a collision-limit estimate on r²SCAN-D4//PBE0-D3(BJ) gives the gas-phase reaction SiMe3(OSiH3) → SiMe2(OSiH3) + Me (remark: not checked against measurements) a log10 k∞ (s⁻¹), upper bound, 200 °C of -21.2, a log10 k∞ (s⁻¹), upper bound, 300 °C of -14.2 and a log10 k∞ (s⁻¹), upper bound, 400 °C of -9.3. B3LYP-D4/C-PCM with no outer waters gives MoO2(C4H3O6)(OH)(H2O)²⁻ (aq) (distorted octahedral, singlet, ligand bound by 1 alcohol O and 1 carboxyl O, protonated at alcohol O; ligand, in any protonation state: L-tartrate) an O-H bond distance (most positive H) of 0.969 Å, a zero-point energy of 326.9 kJ/mol and a CN of Mo of 6. HSE06-D3(BJ)//r²SCAN+rVV10 with a ωB97M-V cluster correction gives the etch step (*Si)2(*SiF)Si• + CH3Cl(g) → (*Si)2(*SiF)SiCl + CH3(g) (the dangling bond taking Cl from CH3Cl) on dimerized Si(100)-(2×1) with one terminal Si-F bond per dimer atom (in-plane cell area of 1.18 nm²) (remark: r2SCAN+rVV10 missed its lab check on barriers; semilocal DFT tends to lower or remove radicals' barriers) an intrinsic activation barrier (referenced to the adsorbed reactants) of 0.59 eV, an energy of the transition state with respect to the infinitely separated reactants of 0.23 eV, a reverse activation barrier with respect to the adsorbed final state of 0.81 eV and an overall reaction barrier, taken as the greatest climb from any state to a later one on the energy profile including desorption of 0.59 eV. LAK on r²SCAN geometries gives P63mc 4H-SiC with 2.78% In occupancy of the C sublattice (1.3×10²¹ cm⁻³) (ordered array of neutral impurities on hexagonal (h) sites, 4 nearest-neighbor Si, pure host's r2SCAN lattice, local symmetry 3m, spin-orbit coupling neglected) (remark: not checked against measurements; another form is close in energy, and other methods may prefer it) a valence-band shift ΔEv relative to the undoped crystal, aligned at the host cores of -0.178 eV, a Bloch spectral weight of the VB edge of 80 %, a VBM weight on In of 0.7 %, a minority-minus-majority spin splitting of the valence band maximum (VBM) of 0.014 eV, a ΔE_CBM (doped minus undoped, host cores aligned) of -0.045 eV and a spectral weight retained by the conduction band edge of 86 %. r²SCAN on r²SCAN+rVV10 geometries gives one H2 molecule in glassy MgSiO3 (at the minimum-energy site of one simulation cell, centre 2.22 Å from the closest atom of the guest-free glass, closest contact H···Mg = 2.21 Å) (remark: not checked against measurements; a learned potential made the glass) an energy of solution from the gas phase (negative if energetically favourable) of -0.03 eV. r²SCAN+rVV10//rev-vdW-DF2 gives loss of one H atom from adsorbed AlH3I to the surface, forming AlH2I* and H*, on Al-terminated CuAl2(001) (θ phase) (remark: the same calculation in rev-vdW-DF2 missed its lab check) a reaction barrier measured from the adsorbed reactant of 0.68 eV. r²SCAN+rVV10 predicts that one Cl2 molecule in phosphosilicate glass with one P to eight Si (modelled as Si32P4O74) (at one cell's bottleneck, in a ring of 9 Si and 9 O atoms, centred 1.74 Å from the nearest atom of the undisturbed glass, closest contact Cl to O 2.64 Å) (remark: the glass is a bond-switching model) has a distance covered in the barrier-crossing hop of 2.0 Å, a largest shift in position of a glass atom from before to after the hop of 0.6 Å, an Em of that single hop from its higher-energy site (coarser settings) of 0.05 eV and a diffusion barrier of that individual hop from its more stable site, with coarser settings of 0.41 eV. r²SCAN-D4//ωB97X-D3(BJ) gives Cl⁻ formation from gaseous GeCl2 by electron-induced ion-pair dissociation, leaving GeCl⁺ (remark: not checked against measurements) a thermochemical threshold at 0 K of 8.03 eV. HSE gives a defect pair of a germanium-for-silicon substitution and a germanium-for-silicon substitution (GeSi–GeSi) in low quartz (silica) (charge -1, spin 1/2, about C1 symmetry, nucleus: Ge with 4 O at 1.79 to 1.92 Å, part of the defect and with the most spin) (remark: this charge is never the stable one; the isotropic part lacks core polarization) a principal HFCC A(⁷³Ge), smallest in magnitude of -613 MHz, an intermediate-magnitude principal value of the ⁷³Ge hyperfine tensor of -617 MHz and a germanium-73 hyperfine interaction along the principal axis of strongest coupling of -650 MHz. rev-vdW-DF2 predicts that Cu(111) with adsorbed SiH2I2 (remark: this method missed its lab check on binding energies; an adsorbate has partly split; some starts fell apart, so it may be short-lived) has a ΔG_ads (harmonic approximation, 200 °C, 10 Pa) of -0.85 eV, a ΔG_ads (harmonic approximation, 300 °C, 10 Pa) of -0.61 eV and a ΔG_ads (harmonic approximation, 400 °C, 10 Pa) of -0.36 eV. rev-vdW-DF2 predicts that N(CH3)2(a) → CH3NCH2(a) + H(a) on the (110) face of CsCl-prototype RuSi terminated by both Ru and Si (remark: this method missed its lab check) has a reaction barrier measured from the adsorbed reactant of 0.70 eV. DD-RSH-CAM gives a carbon interstitial (C_i) in GeAsSe (Pnna, no. 52) a closest carbon–arsenic distance, charge state +1 of 1.97 Å, a closest carbon–germanium distance, charge state 0 of 1.99 Å and a closest carbon–arsenic distance, charge state -2 of 1.99 Å. HSE06+rVV10 on r²SCAN+rVV10 geometries predicts that one K atom on free-standing monolayer 1H-WSe2 with two Se vacancies, one in each face and as close as they can be (remark: the same calculation in r2SCAN+rVV10 missed its lab check; the top is a crossing of two electronic states; the highest hop lies on one face, not in the crossing) has a transition-state energy for penetration relative to the free atom of 3.08 eV and an energy at the top of the pass-through path measured from the adatom state on the pristine monolayer of 4.22 eV. r²SCAN predicts that interstitial gold (Au_i) diffusion in ditantalum nitride (P-31m, no. 162) has a QTAIM (Bader) net atomic charge of Au at the saddle point of -1.11 e, an Au magnetic moment at the saddle point of 0.0 μ_B, a transition-state relaxation volume of 21.0 Å³, a closest Au-Ta contact in the saddle-point configuration of 2.34 Å and a closest Au-N contact in the saddle-point configuration of 2.75 Å. vdW-DF2 predicts that benzaldehyde adsorbed on bare Mo(110) (not dissociated, surface concentration 0.89E14 cm-2) has a closest bonding distance of adsorbate O to surface Mo of 2.05 Å. ωB97X-D3(BJ) gives gaseous Si(CH3)(OCH3)2(CH2CH2CH3) a dipole moment of 0.37 D.